First-principles data

At the r2SCANh level, Bi1 In1 Te1 (Pnma) shows a formation energy of -0.36 eV/atom.